Calculated properties

HSE06 (partly with r2SCAN force constants) + T-matrix and Boltzmann transport predicts that Na_{B} in BN (F-43m, no. 216) (charge -2, no free-carrier scattering, 1e20 defects/cm³) (remark: the same calculation in r2SCAN missed its lab check on dopants that give free carriers; the defect's scattering is probably a little low) has a mean phonon-defect scattering rate from the force-constant change alone (3 THz) of 0.41 ns⁻¹, a mean phonon-defect scattering rate from the force-constant change alone (4 THz) of 1.5 ns⁻¹, a mean phonon-defect scattering rate from the force-constant change alone (6 THz) of 12 ns⁻¹, a mean phonon-defect scattering rate from the force-constant change alone (8 THz) of 120 ns⁻¹, a mean phonon-defect scattering rate from the force-constant change alone (12 THz) of 190 ns⁻¹ and a mean phonon-defect scattering rate from the force-constant change alone (16 THz) of 140 ns⁻¹.
PBEsol (partly with r2SCAN force constants) + T-matrix and Boltzmann transport gives Zn_{Be} in wurtzite BeO (P63mc, no. 186) (charge -2, no free-carrier scattering, 1e20 defects/cm³) (remark: the same calculation in r2SCAN missed its lab check on dopants that give free carriers; the defect's scattering is probably a little low) a mean phonon-defect scattering rate from the force-constant change alone (3 THz) of 12 ns⁻¹, a mean phonon-defect scattering rate from the force-constant change alone (4 THz) of 200 ns⁻¹, a mean phonon-defect scattering rate from the force-constant change alone (6 THz) of 210 ns⁻¹, a mean phonon-defect scattering rate from the force-constant change alone (8 THz) of 170 ns⁻¹, a mean phonon-defect scattering rate from the force-constant change alone (12 THz) of 200 ns⁻¹ and a mean phonon-defect scattering rate from the force-constant change alone (16 THz) of 250 ns⁻¹.
HSE06 (partly with r2SCAN force constants) + T-matrix and Boltzmann transport predicts that Zn_{i} in diamond cubic Si (Fd-3m, no. 227) (neutral, 1e20 defects/cm³) (remark: the same calculation in r2SCAN missed its lab check; from a small supercell, whose images affect the defect strongly) has a mean phonon-defect scattering rate from the force-constant change alone (1 THz) of 0.030 ns⁻¹, a mean phonon-defect scattering rate from the force-constant change alone (1.5 THz) of 0.16 ns⁻¹, a mean phonon-defect scattering rate from the force-constant change alone (2 THz) of 0.54 ns⁻¹, a mean phonon-defect scattering rate from the force-constant change alone (3 THz) of 6.0 ns⁻¹, a mean phonon-defect scattering rate from the force-constant change alone (4 THz) of 42 ns⁻¹ and a mean phonon-defect scattering rate from the force-constant change alone (6 THz) of 27 ns⁻¹.
PBEsol (partly with r2SCAN force constants) + T-matrix and Boltzmann transport gives Zn on Si's site in 3C-SiC (F-43m) (charge -2, no free-carrier scattering, 1e20 defects/cm³) (remark: the same calculation in r2SCAN missed its lab check on dopants that give free carriers; the defect's scattering is probably a little low) a mean phonon-defect scattering rate from the force-constant change alone (2 THz) of 0.043 ns⁻¹, a mean phonon-defect scattering rate from the force-constant change alone (3 THz) of 0.22 ns⁻¹, a mean phonon-defect scattering rate from the force-constant change alone (4 THz) of 0.89 ns⁻¹, a mean phonon-defect scattering rate from the force-constant change alone (6 THz) of 15 ns⁻¹, a mean phonon-defect scattering rate from the force-constant change alone (8 THz) of 110 ns⁻¹ and a mean phonon-defect scattering rate from the force-constant change alone (12 THz) of 75 ns⁻¹.
PBEsol (partly with r2SCAN force constants) + T-matrix and Boltzmann transport gives Cu on C's site in C (Fd-3m) (neutral, 3 unpaired electrons, 1e20 defects/cm³) (remark: the same calculation in r2SCAN missed its lab check; leaves out scattering by the defect's spin or reorientation; from a small supercell, whose images affect the defect strongly) a mean phonon-defect scattering rate from the force-constant change alone (4 THz) of 0.23 ns⁻¹, a mean phonon-defect scattering rate from the force-constant change alone (6 THz) of 1.3 ns⁻¹, a mean phonon-defect scattering rate from the force-constant change alone (8 THz) of 4.8 ns⁻¹, a mean phonon-defect scattering rate from the force-constant change alone (12 THz) of 120 ns⁻¹, a mean phonon-defect scattering rate from the force-constant change alone (16 THz) of 140 ns⁻¹ and a mean phonon-defect scattering rate from the force-constant change alone (24 THz) of 86 ns⁻¹.
r2SCAN + T-matrix and Boltzmann transport predicts that Fe_{Al} in wurtzite AlN (charge +1, 4 unpaired electrons, no free-carrier scattering, 1e20 defects/cm³) (remark: this method missed its lab check on dopants that give free carriers; the defect's scattering is probably a little low; leaves out scattering by the defect's spin or reorientation; sensitive to a small gap between the defect's levels) has a mean phonon-defect scattering rate from the force-constant change alone (2 THz) of 0.93 ns⁻¹, a mean phonon-defect scattering rate from the force-constant change alone (3 THz) of 4.8 ns⁻¹, a mean phonon-defect scattering rate from the force-constant change alone (4 THz) of 16 ns⁻¹, a mean phonon-defect scattering rate from the force-constant change alone (6 THz) of 74 ns⁻¹, a mean phonon-defect scattering rate from the force-constant change alone (8 THz) of 66 ns⁻¹ and a mean phonon-defect scattering rate from the force-constant change alone (12 THz) of 69 ns⁻¹.
PBEsol (partly with r2SCAN force constants) + T-matrix and Boltzmann transport gives F_{P} in zinc-blende BP (charge +1, 1 unpaired electron, F relaxed off the site, no free-carrier scattering, 1e20 defects/cm³) (remark: the same calculation in r2SCAN missed its lab check on dopants that give free carriers; leaves out scattering by the defect's spin or reorientation; from a small supercell, whose images affect the defect strongly) a mean phonon-defect scattering rate from the force-constant change alone (1.5 THz) of 0.44 ns⁻¹, a mean phonon-defect scattering rate from the force-constant change alone (2 THz) of 1.7 ns⁻¹, a mean phonon-defect scattering rate from the force-constant change alone (3 THz) of 54 ns⁻¹, a mean phonon-defect scattering rate from the force-constant change alone (4 THz) of 88 ns⁻¹, a mean phonon-defect scattering rate from the force-constant change alone (6 THz) of 150 ns⁻¹ and a mean phonon-defect scattering rate from the force-constant change alone (8 THz) of 150 ns⁻¹.
PBEsol (partly with r2SCAN force constants) + T-matrix and Boltzmann transport gives Y_{Ga} in cubic GaAs (neutral, 1e20 defects/cm³) (remark: the same calculation in r2SCAN missed its lab check; from a small supercell, whose images affect the defect strongly) a mean phonon-defect scattering rate from the force-constant change alone (0.5 THz) of 0.26 ns⁻¹, a mean phonon-defect scattering rate from the force-constant change alone (1 THz) of 10 ns⁻¹, a mean phonon-defect scattering rate from the force-constant change alone (1.5 THz) of 140 ns⁻¹, a mean phonon-defect scattering rate from the force-constant change alone (2 THz) of 88 ns⁻¹, a mean phonon-defect scattering rate from the force-constant change alone (3 THz) of 46 ns⁻¹ and a mean phonon-defect scattering rate from the force-constant change alone (4 THz) of 4.9 ns⁻¹.